Calculated properties

According to r²SCAN+rVV10 on r²SCAN geometries, cleavage along a (10-10) plane doped with Mn at Ta sites in tantalum nitride (TaN) in #187 (WC structure type, 2.95 Mn/nm² = 1 per 4 primitive 2D cells, no net cell charge, interplanar spacing at the cut 1.70 Å, terminations N and Ta on the two faces) (remark: not checked against measurements; r2SCAN probably overstates the clean faces' magnetism) has a change in rigid work of separation per Mn atom relative to the pure crystal of -2.46 eV, a peak cohesive stress in unrelaxed cleavage, approximated by the stress at r2SCAN's peak-stress opening of 52.7 GPa and a relative change in peak traction compared with the pure crystal, estimated at the r2SCAN peak opening of -18.9 %.